DFT results

| formula | symmetry | functional | calculated energy gap including spin-orbit interaction [eV] |
|---|---|---|---|
| tetragonal La2Ni4GaSb3 | P-4m2 | HSE06 | 0.00 |
| tetragonal Hf3TaZn2 | P4/mmm | r²SCAN | 0.00 |
| tetragonal GaSnS2 | I4/mcm | HSE06 | 0.00 |
| cubic ScNiRhSn | F-43m | r²SCAN | 0.00 |
| triclinic Ca4Nb2O9 | P-1 | HSE06 | 4.07 |
| ZrNiPt2 | I4/mmm | r²SCAN | 0.00 |
| monoclinic La3Ce2NpN6 | C2/m | r²SCAN | 0.00 |
| orthorhombic Sr2SnTeSe5 | Cmc2_1 | HSE06 | 0.00 |